Simulation summary

Al5CoRh4 (space group P4/mmm, no. 123); r²SCAN+rVV10; electronic DOS in a window of about ±0.2 eV centered on the Fermi energy 0.221 states/eV per atom; spin polarization near the Fermi level 17.70 %; maximum local spin moment 0.714 μ_B
Ag5Au (space group P-62m, no. 189), Pd incorporated on the Ag sublattice (Pd_Ag) (next to 9 Ag and 3 Au), 1 out of 30; vdW-DF-cx; electronic DOS in a window of about ±0.4 eV centered on the Fermi energy 0.265 states/eV per atom
LuRbFr2F6 (space group Fm-3m, no. 225), Cl incorporated on the F sublattice (Cl_F), 1 out of 18; HSE06; avg. dopant–NN distance 2.597 Å; atomic volume change ΔΩ/Ω0 4.702 %
YbZnSn (space group P63mc), (10-10) surface, 8.0 Å film; r2SCAN (remark: doubtful); electronic DOS in a window of about ±0.2 eV centered on the Fermi energy 2.124 states/eV per atom
Zn4Ag4Au5 (space group P-1, no. 2); HSE06 (remark: doubtful); electronic DOS in a window of about ±0.4 eV centered on the Fermi energy 0.272 states/eV per atom
FeW2Ta3 (space group P4/mmm, no. 123), neutral Fe monovacancy (V_Fe), 24-atom host supercell; PBEsol; electronic DOS in a window of about ±0.4 eV centered on the Fermi energy 0.700 states/eV per atom; spin polarization near the Fermi level 3.97 %; total spin magnetic moment of the cell 0.934 μ_B; maximum local spin moment 0.854 μ_B
2H-tungsten disulfide (space group P63/mmc, no. 194), Mg incorporated on the W sublattice (Mg_W), 1 out of 8; r²SCAN+rVV10; energy of substitution 3.35 eV
Au2SnBi (space group Pmmn), (100) surface, 6.6 Å film; HSE06 (remark: doubtful: it includes the strain energy of another functional's geometry); surface energy per unit area 0.61 J/m2
(100) Ga2Ni5Sb surface (space group I4/mmm, no. 139), film thickness 5.6 Å; r2SCAN; surface energy per unit area 1.55 J/m2
HfSnK2Se4 (space group P2/m, no. 10), Sb incorporated on the Sn sublattice (Sb_Sn), 1 out of 4; HSE06 (remark: doubtful: it includes the strain energy of another functional's geometry); energy of substitution 1.19 eV
(010) Cd2Cs2SPo2 surface (space group C2/m, no. 12), film thickness 7.1 Å; HISS; ionisation energy 4.97 eV
InNaK2P2 (space group C2/c, no. 15), neutral P self-interstitial (P_i), relative to the pure elements, supercell of 24 atoms; HSE06 (remark: doubtful: it includes the strain energy of another functional's geometry); E_form 1.36 eV
YNi2In (space group R-3m), (11-20) surface, 6.6 Å film; PBEsol; WF 3.82 eV
CuBS2 (space group I-42d), Na substituting for Cu, 1 in 10; PET-OMat-S (machine-learned potential); energy of substitution -0.51 eV
PtLa8As3Te4 (space group R-3m, no. 166), Br incorporated on the Te sublattice (Br_Te) (site 1 of 2), 1 out of 8; r²SCAN+SOC (remark: doubtful: it includes the strain energy of another functional's geometry); energy of substitution 0.15 eV
Mo3TiS6Se2 (space group Pmm2, no. 25); r²SCAN+D3(BJ); lattice constant a 3.231 Å; cell parameter along the b axis 12.34 Å; c 5.639 Å
CaLaNi4In2 (space group Pmm2), neutral Ca vacancy, 32-atom cell; PBEsol; electronic DOS in a window of about ±0.4 eV centered on the Fermi energy 0.799 states/eV per atom
Cu4In4SeS7 (space group Imm2); HSE06; strong-absorption onset (α = 10 μm⁻¹) 2.443 eV; reflectivity R(λ = 589 nm) 23.36 %; index of refraction n for 589 nm light 2.835; extinction coefficient κ (λ = 589 nm) 0.299; index of refraction n for 193 nm light 2.491; extinction coefficient κ (λ = 193 nm) 1.495
Ca2TiO4 (space group Fddd), neutral Xe interstitial, 28-atom cell; LDA; theoretical largest energy gap near the Fermi level 3.496 eV; theoretical highest occupied to lowest unoccupied eigenvalue gap 3.496 eV
Ga4Co2Mg2CaSr (space group P4/mmm, no. 123); r²SCAN+rVV10; net spin moment 0.22 μ_B/atom
TaCoBaO5 (space group C2/c, no. 15); HSE06; lattice constant a 6.955 Å; cell parameter along the b axis 9.561 Å; c 7.537 Å
Ir7Rh3 (space group C2/m), (010) surface, 5.7 Å film; r²SCAN+SOC (remark: doubtful: it includes the strain energy of another functional's geometry); surface energy per unit area 2.98 J/m2
(11-20) Rh2SrO6 surface (space group P-31m, no. 162), film thickness 7.8 Å; r2SCAN; electronic DOS in a window of about ±0.2 eV centered on the Fermi energy 0.223 states/eV per atom; spin polarization near the Fermi level -91.09 %; maximum local spin moment 0.481 μ_B
Ag2Cu2In (space group R-3m), (10-11) surface, 7.5 Å film; r²SCAN+D3(BJ)-ATM (remark: doubtful: it includes the strain energy of another functional's geometry); surface energy per unit area 0.80 J/m2
Bi2GaBa6 (space group P-62m, no. 189); PBEsol; V/N 41.6 Å³/atom
Pt2CoW (space group I4/mmm, no. 139); PBEsol; formation enthalpy -0.20 eV per atom
NbW8 (space group I4/mmm), (100) surface, 4.8 Å film; HSE12; theoretical energy gap 0.00 eV
La5As4Bi (space group I4/mmm, no. 139); PBEsol; electronic DOS in a window of about ±0.4 eV centered on the Fermi energy 0.187 states/eV per atom
(0001) Mn3C2 surface (space group R-3c, no. 167), film thickness 8.8 Å; r2SCAN; avg. NN distance rNN 1.917 Å; vertical distance between the film's topmost and bottommost nuclei 8.324 Å; shortest interatomic distance d_min 1.851 Å
(010) Pd5Mo surface (space group Cmmm, no. 65), film thickness 5.8 Å; MEAM (force field); surface energy per unit area 1.62 J/m2
InAlPSb (space group R3m), neutral In-on-Al antisite (next to 3 P and 1 Sb), 32-atom cell, from the pure elements; r²SCAN+D3(BJ)-ATM; E_form 0.06 eV
Cd2AgInS4 (space group Cm); PET-MAD-S 1.6 (machine-learned potential); compression modulus 55 GPa